Simulation summary

crystal	theory	remark	result
one Al atom on free-standing graphene with a six-atom hole (one ring) whose 6 rim atoms each carry one H	r²SCAN+rVV10	this method missed its lab check	depth of the deepest binding site below the free-atom energy (positive if bound) 1.33 eV; transition-state energy relative to the isolated atom, for passage through the sheet 0.21 eV; lowest-energy-site energy with respect to bulk aluminum 2.40 eV; E_TS for penetration vs. bulk Al 3.95 eV; energy at the most stable site relative to an adatom on the pristine sheet -0.26 eV; energy change from an adatom on the pristine sheet to the transition state for crossing the sheet 1.29 eV
one Cs atom on free-standing pristine monolayer 1T-TiS2	r²SCAN+rVV10	this method missed its lab check	depth of the deepest binding site below the free-atom energy (positive if bound) 3.65 eV; transition-state energy relative to the isolated atom, for passage through the sheet 4.45 eV; lowest-energy-site energy with respect to bulk cesium -2.87 eV; E_TS for penetration vs. bulk Cs 5.23 eV